First-principles data

- La₃Mn₄Sn₄ [#71]: r2SCAN meta-GGA elastic constant C44 35.0 GPa, elastic constant C55 48.2 GPa, elastic constant C66 60.9 GPa
- Sr₄N₂Se [#63]: r2SCAN meta-GGA number of electrons in occupied 2p states per N atom 4.8, normalized first moment of the occupied N 2p projected density of states about the VBM -0.65 eV, number of electrons in occupied 4p states per Se atom 5.4, normalized first moment of the occupied Se 4p projected density of states about the VBM -2.95 eV
- KMnAuS₂ [#67]: r2SCAN+rVV10 distance to the convex hull 0.0 meV per atom, cohesive energy (E_coh) 3.84 eV per atom, mass density 5.17 g cm⁻³, heat of formation with spin-orbit effects included -0.968 eV per atom
- Zr₂Co₃ [#64]: r2SCAN meta-GGA (ρλ)_max (worst transport axis) 35.1 ×10⁻¹⁶ Ω m²
- TiFeNi₆ [#123]: r2SCAN meta-GGA shear modulus 104 GPa, E 268 GPa, Poisson's ratio 0.29, mass density 8.50 g cm⁻³, incompressibility K 213 GPa, universal anisotropy index (5G_V/GR + KV/KR − 6) 0.67
- Na₂MgSiO₄ [#7]: r2SCAN meta-GGA hole effective mass mh* at 9° from [001] 3.9 m_e, mh at 9° to the (100) plane normal 12 m_e, b-axis hole mass mh,b 14 m_e
- Sc4Rh2PdCu [R-3m]: r2SCAN meta-GGA unscreened free-electron (Drude) plasma energy 4.93 eV, lowest plasmon excitation energy 12.13 eV, negative of the ratio of the real to the imaginary part of the permittivity at 633 nm 0.39, solar absorptance at zero transmittance 39 %, daylight transmission at 10 nm thickness 47 %, width of the hyperbolic region 0.00 eV
- Ca₂Co₂Ge₂C [#12]: r2SCAN meta-GGA absolute value of eQV_zz/h at the cobalt nucleus 29.5 MHz, highest NQR transition frequency for Co 6.15 MHz, EFG Vzz (Ge) 10.5 ×10²¹ V/m², EFG asymmetry parameter η at the Ge site 0.58, absolute value of eQV_zz/h at the germanium nucleus 50.0 MHz, highest NQR transition frequency for Ge 8.09 MHz
- CaTiPt2Zn [I-4m2]: r2SCAN meta-GGA Ca 3d PDOS at EF (states/eV/Ca atom) 0.42, Ti 3d PDOS at EF (states/eV/Ti atom) 1.61, Pt 5d PDOS at EF (states/eV/Pt atom) 0.20, Zn 3d PDOS at EF (states/eV/Zn atom) 0.008
- LaCo3Zn2 [P6/mmm]: r2SCAN meta-GGA absolute value of eQV_zz/h at the cobalt nucleus 20.3 MHz, highest NQR transition frequency for Co 4.31 MHz, EFG Vzz (Zn) -9.39 ×10²¹ V/m², EFG asymmetry parameter η at the Zn site 0.00, absolute value of eQV_zz/h at the zinc nucleus 27.7 MHz, highest NQR transition frequency for Zn 8.31 MHz
- Hf₃Pt₃Sb₄ [#220]: r2SCAN meta-GGA mean net atomic charge of Hf from Bader analysis 1.81 e, mean net atomic charge of Pt from Bader analysis -1.63 e, mean net atomic charge of Sb from Bader analysis -0.13 e
- SrNb(BO₃)₂ [#2]: r2SCAN meta-GGA shear modulus 40.1 GPa, E 107 GPa, Poisson's ratio 0.34, mass density 4.14 g cm⁻³, incompressibility K 103 GPa, universal anisotropy index (5G_V/GR + KV/KR − 6) 2.5